Calculated properties

low-density amorphous InGaZnO4 (5.24 g/cm³), O atom (bonded to 3 Ga; 3.61 Å from the defect) at interstitial H (charge -1; as a hydroxyl; nearest metals In at 2.6 Å, Zn at 2.6 Å, Ga at 3.0 Å, Ga at 3.0 Å and Ga at 3.1 Å) by HSE06 on r2SCAN geometries (remark: such values missed their lab check; a learned potential made the glass; metals trap two of the electrons, and in HSE06 such forms are almost never as stable as charge +1) → quadrupole coupling C_Q of ¹⁷O 6.13 MHz